Calculated properties

With ωB97X-V, we obtain for the entrance-channel complex of the gas-phase ReCl5 + SiH2Cl2 → Re(SiHCl2)Cl4 + HCl silylation (multiplicity = 3) a net charge of the first reactant fragment from Hirshfeld population analysis of 0.05 e and a net unpaired spin population on the atoms from the first reactant of 2.00.
With HSE06, we obtain for a N-for-O substitution paired with a Si-for-Zr substitution (N_O–Si_Zr) in monoclinic ZrO2 [P21/c] (charge +2, spin 1/2, on the O site with 3 Zr at a mean 2.09 Å, about C1 symmetry, nucleus: O with 1 N at 1.36 Å and 2 Zr at 2.08 to 2.20 Å, 1.36 Å from the atom with the most spin) an oxygen-17 hyperfine interaction tensor eigenvalue closest to zero of 11.0 MHz, a ¹⁷O A-tensor eigenvalue of intermediate magnitude of 14.8 MHz, a ¹⁷O HFC principal value Aii (greatest in magnitude) of -82.5 MHz and a core contribution to the ¹⁷O Fermi contact term of 24.8 MHz.
With r²SCAN+rVV10//rev-vdW-DF2, we obtain for the reaction H2O2* → OOH* + H* on Ir(111) precovered with 1.9 (EtCp) per nm² (1.61 nm² cell) (remark: the same calculation in rev-vdW-DF2 missed its lab check on clean surfaces' barriers; any barrier to entering the layer is left out) a transition-state energy relative to the gas-phase reactant of -0.48 eV.
Calculations on an O atom (neighbours Ga at 1.86 Å (which has 4 O), Ga at 1.86 Å (5 O), Zn at 1.93 Å (4 O)) in a-InGaZnO4 model prepared by cooling at 3 K/ps (pristine structure from quench run 6, 1 eV line broadening, absolute energy scale set by the measured peak of ZnO) with LAK with a full core hole on r²SCAN geometries (remark: not checked against measurements; a learned potential made the glass) yield a maximum cross-section σ_max of the 1st of 2 O K-edge absorption peaks of 1.16 Mb and a cross section at the 2nd of 2 maxima in the O K-edge NEXAFS of 0.53 Mb.
With r²SCAN on r²SCAN+rVV10 geometries, we obtain for a surface O atom (bonded to H and 2 Hf; donating an H bond to O; 0.4 Å below the adsorbate-free surface's top heavy atom) beside reacted hexafluorobutadiene (split into C4F5 (on O) and F (on Hf)) on aminated m-HfO2(001) with 3.8 bridging NH2/nm² and 3.8 bridging OH/nm² (adsorbed at an areal density of 0.95/nm²) (remark: the surface is metastable, as it has a lower form; other products may be lower) a ground-state Bader charge of O of -1.34 e and a Q_Bader of O (final state, incl. core-hole charge) of -0.82 e.
With r²SCAN on HSE06 geometries, we obtain for S on a lattice site paired with Se on a lattice site (S_Si–Se_Si) in diamond cubic Si [Fd-3m] (charge +1, spin 1/2, about C3v symmetry, nucleus: Se with 3 Si at 2.41 Å, part of the defect, 4.19 Å from the atom with the most spin) (remark: probably depends on the cell's size; sensitive to the k-mesh; the isotropic part lacks core polarization; in a test radical the isotropic part was over 25% off the all-electron value) a ⁷⁷Se isotropic hyperfine constant a_iso of 498 MHz and an axial part b of the ⁷⁷Se hyperfine interaction (A∥ = a_iso + 2b) of 6.70 MHz.
Calculations on Cu at the Σ19 (331)[1-10] symmetric tilt grain boundary in fcc Al (interstitial, 1.15 solute atoms per nm²) with LAK + Landauer transport (remark: the same calculation in r2SCAN missed its lab check on pure metals' clean boundaries; may not be converged) yield an excess specific resistance relative to the clean boundary of 0.022 fΩ m², an ASR (area-specific resistance) of 0.404 fΩ m², a mean reflection coefficient for electrons of 35.2 % and a Landauer conductance per unit area of 0.8719 ×10¹⁵ S/m².
Calculations on V_Ga + H near the interface of Al0.25Ga0.75N strained to the in-plane lattice of GaN(0001) (4.2 Å into the Al0.25Ga0.75N from interface 1, the Ga face, (0001), of GaN against Al0.25Ga0.75N) with r2SCAN (remark: one site in one model; one charge is only metastable; the defect moves or rebonds away from this site; the same calculation in HSE06 missed its lab check) yield a Fermi level position above the GaN VBM where the stable charge state changes between +4 and +3 of -0.03 eV.